1. Si-I, interstitial Re, charge -1, spin 1, about Td symmetry, nucleus: Si with 4 Si at 2.36 Å, 6.08 Å from the atom with the most spin, mean of 24 alike: PBEsol on HSE06 geometries (remark: sensitive to the k-mesh) net spin on the atom (in its Voronoi cell) 0.007 electrons
2. gaseous LaF, name: lanthanum monofluoride: CCSD(T)//ωB97X-D3(BJ) (remark: not a one-electron transition, so may not be a spectrum's first strong band) vertical ionization energy 5.69 eV
3. substrate-free ZrO2 film with a thickness of 6 cation layers, cut parallel to the (001) plane of the polar Pca21 crystal, polar axis c, 1×2 cell, with 2 × (OH⁻ added on the positive face and H⁺ added on the negative face), doped with 1 Ti for Zr per 53 Å² cell, dopants in the middle layers: r2SCAN+rVV10 (remark: not checked against measurements; sensitive to the arrangement of H; the k-mesh can miss a band edge) ionisation energy (polarization's positive face) 6.78 eV, ionisation energy (polarization's negative face) 5.82 eV, electron affinity (polarization's positive face) 3.24 eV, electron affinity (polarization's negative face) 2.29 eV, theoretical band gap (counting any surface states) 3.5 eV
4. clean Pt(111), MoCl5 adsorbed on a full inhibitor layer of acetic acid (bound by AcOH → C2H3O2* + ½ H2; 7.2 per nm²), less one molecule per cell,, 1.67 nm² cell, gas at 10 Pa: transition-state theory on optB88-vdW//r2SCAN+rVV10 (remark: not checked against measurements; each molecule is taken to wait as the bound ion; the adsorbed precursor is ionized, so this holds only at about one per cell; with estimated vibrations) log10 of the equilibrium fractional coverage by the intact molecule, ignoring reactions (400 °C) -2.9
5. dried amorphous SiO2 substrate with exposed, strained silicon sites and 1.4 × 10¹⁴ free OH groups per cm², C atom (bonded to 3 H and S) of intact adsorbed MeSH, coverage 0.69 per nm²: r2SCAN on r2SCAN+rVV10 geometries (remark: one small patch, and a learned potential made the glass; the surface is metastable, as it has a lower form) Bader charge of C (ground state) -0.12 e, Bader charge of C (with the core hole, counting its charge) -1.12 e, adsorbate's gain of Bader electrons with the core hole (which overstates the charge transfer) 0.13
6. a-InGaZnO4 model prepared by cooling at 3 K/ps, O vacancy (charge +1; the missing O was bonded to 2 In, 1 Ga and 1 Zn; nearest metals Ga at 1.5 Å, Zn at 2.0 Å, In at 2.1 Å, In at 2.6 Å and Zn at 3.3 Å): DFT (r2SCAN) (remark: not checked against measurements; a learned potential made the glass; this form is never the stable one in HSE06) standard deviation of the whole ESR pattern from In, Ga and H hyperfine splittings 46.1 mT, standard deviation of the whole ESR pattern from In, Ga and H hyperfine splittings (without the nucleus that adds most) 14.8 mT, participation ratio of the spin (as a share of a cell of about 170 atoms) 0.056
7. the gas-phase reaction TaI3 → TaI2 + I: a collision-limit estimate on ωB97M(2)//PBE0-D3(BJ) (remark: not checked against measurements; a ground state's spin is unsure) log10 of an upper bound on the high-pressure rate constant in s⁻¹ (200 °C) -20.1, log10 of an upper bound on the high-pressure rate constant in s⁻¹ (300 °C) -13.9, log10 of an upper bound on the high-pressure rate constant in s⁻¹ (400 °C) -9.5
8. adsorbed CC(C)O on Mo(111): rev-vdW-DF2 (remark: this method missed its lab check) formation energy (against CH4(g), H2O(g) and H2(g)) 3.17 eV
9. antipolar orthorhombic (Pbca) Hf0.5Zr0.5O2, clamped to the polar phase's (111) plane at +2% biaxial strain, in its own lowest orientation, one quasi-random Hf16Zr16O64 cell: DFT (r2SCAN) (remark: not checked against measurements) shortest edge of the pseudocubic cell 5.079 Å, middle edge of the pseudocubic cell 5.118 Å, longest edge of the pseudocubic cell 5.297 Å
10. Al2La (space group Fd-3m), 0.2 at.% excess La: r2SCAN + transition-state theory with r2SCAN vibrations (remark: this method missed its lab check on diffusion in compounds; a lower path may exist) Arrhenius activation energy at 300 °C of the net-transport (not tracer) diffusivity of La 1.72 eV, log10 of the net-transport (not tracer) diffusivity of La in cm²/s at 100 °C -28.3, log10 of the net-transport (not tracer) diffusivity of La in cm²/s at 300 °C -20.2, log10 of the net-transport (not tracer) diffusivity of La in cm²/s at 400 °C -17.9, prefactor of the net-transport (not tracer) diffusivity of La 9e-06 cm²/s, activation volume of the net-transport (not tracer) diffusivity of La 0.58 atomic volumes
11. a free-standing (100) film of 6 cation layers cut from antipolar orthorhombic (Pbca) HfO2, indexed on a 10.0 × 5.2 × 5.0 Å cell, at -3% biaxial strain, bare: r2SCAN+rVV10 (remark: not checked against measurements; it may have no barrier to the lower form; only metastable; the k-mesh can miss a band edge) electron affinity (from the bulk band edge, mean of both faces) 3.29 eV
12. O at the coincidence interface of Ir(111) with N-terminated TiN(111), one solute atom per 1.02 nm², matched at 16:13 surface cells, rotated by 13.9°, TiN strained by 0.8% and 0.8%: DFT (r2SCAN) (remark: this method missed its lab check; an idealized interface, with no sites tried inside the TiN) Rice-Wang change in the work of separation per solute atom (negative if embrittling) (solute on the TiN fracture surface) -0.48 eV, change in the work of separation per area (solute on the TiN fracture surface) -0.08 J/m²
13. surface reaction CH3C(C)CCH2* + O* ⟶ CH3C(C)CCH* + OH* on the Ru(0001) slab: rev-vdW-DF2 (remark: not checked against measurements) reaction energy (each species adsorbed separately) 0.41 eV
14. AlMo3 (space group Pm-3n), 0.2 at.% excess Mo: r2SCAN + transition-state theory with r2SCAN vibrations (remark: this method missed its lab check on diffusion in compounds; a lower path may exist) Arrhenius activation energy at 300 °C of the net-transport (not tracer) diffusivity of Al 5.93 eV, log10 of the net-transport (not tracer) diffusivity of Al in cm²/s at 100 °C -81.5, log10 of the net-transport (not tracer) diffusivity of Al in cm²/s at 300 °C -53.7, log10 of the net-transport (not tracer) diffusivity of Al in cm²/s at 400 °C -46.0, prefactor of the net-transport (not tracer) diffusivity of Al 0.03 cm²/s, activation volume of the net-transport (not tracer) diffusivity of Al 0.76 atomic volumes
15. ligand redistribution SiCl(CH3)3(g) + Si2H6(g) → SiH(CH3)3(g) + SiH3SiH2Cl(g): CCSD(T)//ωB97X-D3(BJ) (remark: not checked against measurements) activation enthalpy at 298 K (from separated reactants, singlet path) 192.3 kJ/mol
16. pristine NiAl (110) facet, surface Al atom (bonded to 6 Ni and 4 Al, and to O of the adsorbate; 0.1 Å above the adsorbate-free surface's top heavy atom; one of 2 alike) beside intact adsorbed HCHO, coverage 1.08 per nm²: r2SCAN ΔSCF on r2SCAN+rVV10 geometries (remark: its lab check passed, but had no case like this) core-level Al 2p3/2 binding-energy shift (relative to the substrate's own line) 0.41 eV, initial-state part of the Al 2p3/2 shift (relative to the substrate's own line) 0.54 eV, final-state (screening) part of the Al 2p3/2 shift (relative to the substrate's own line) -0.13 eV
17. first transition state in the aqueous cleavage of the Si-N bond of SiF2-NH in the ring SiF2NH(SiH2NH)2 (a cluster model of silicon nitride) by acid hydrolysis with H3O⁺, 3 further explicit waters, etchant at 1 mol/L, associative path; at this point: Si-O forms: B3LYP-D4/C-PCM Si-N distance (bond to the leaving group) 1.714 Å, magnitude of the imaginary frequency 99 cm-1, Si-O distance (forming bond) 2.310 Å, angle between the forming bond and the bond to the leaving group 84 degrees
18. CH2CC* -> CHCC* + H* on δ-Ni2Si(100) with Ni termination, in the b < a < c setting: harmonic transition-state theory on optB88-vdW//rev-vdW-DF2 (remark: the same calculation in rev-vdW-DF2 missed its lab check on barriers) log10 of the forward rate constant in s⁻¹ (200 °C) 3.8, log10 of the forward rate constant in s⁻¹ (300 °C) 5.4, log10 of the forward rate constant in s⁻¹ (400 °C) 6.6, log10 of the backward rate constant in s⁻¹ (300 °C, per site at unit coverages) 8.3
19. OH-terminated β-Ga2O3(010) (5.8 terminal and 5.8 bridging groups per nm²) after exchange of 0.7 OH groups per nm² for chlorine, 1.37 nm² cell: r2SCAN+rVV10 mean Bader charge before the modification (surface Ga bonded to 1 Cl of the added atoms) 2.00 e, mean Bader charge after the modification (surface Ga bonded to 1 Cl of the added atoms) 1.93 e, mean length of the intact back bonds to O before the modification (surface Ga bonded to 1 Cl of the added atoms) 1.937 Å, mean length of the intact back bonds to O after the modification (surface Ga bonded to 1 Cl of the added atoms) 1.936 Å
20. decomposition SiClF3* → SiClF2* + F* over MnP-structured RhSi (011), Si termination, axes b < a < c: optB88-vdW//rev-vdW-DF2 (remark: not checked against measurements) reaction energy (each species adsorbed separately) -1.07 eV
21. gas-phase dissociative ionization e⁻ + Mo(SiMe3)F5 → Mo(SiMe3)F4⁺ (rearranged) + F + 2 e⁻: r2SCAN-D4//ωB97X-D3(BJ) (remark: not checked against measurements; the neutral has a lower form) thermochemical threshold energy at 0 K 10.94 eV
22. a free-standing (100) film of 6 cation layers cut from polar orthorhombic (Pca21) ZrO2, polar axis c, with 2 HF taken up on each face per 26 Å² cell: r2SCAN+rVV10 (remark: not checked against measurements) mean cation Bader charge in cation layer 1 (counted from the surface, mean of both faces) 2.73 e, mean cation Bader charge in cation layer 2 (counted from the surface, mean of both faces) 2.68 e, mean cation Bader charge in cation layer 3 (counted from the surface, mean of both faces) 2.68 e
23. O6Pb2TiZr (space group R3m), substitutional Cr impurity at the Ti site: DFT (r2SCAN) (remark: this charge state isn't settled) distance from the Cr atom to its nearest neighbour, O (charge +2) 1.70 Å, displacement of the Cr atom from the lattice site (charge +2) 0.04 Å, distance from the Cr atom to its nearest neighbour, O (charge +1) 1.65 Å, displacement of the Cr atom from the lattice site (charge +1) 0.03 Å, distance from the Cr atom to its nearest neighbour, O (charge 0) 1.82 Å, displacement of the Cr atom from the lattice site (charge 0) 0.05 Å
24. vacancy-compensated Y-doped Pca2₁ HfO2, Y on 12.5% of cation sites and vacancies on 3.12% of O sites, stress-free, one quasi-random Hf28Y4O62 cell: DFT (PBEsol) (remark: not checked against measurements) Hill bulk modulus 203 GPa, Hill shear modulus 87 GPa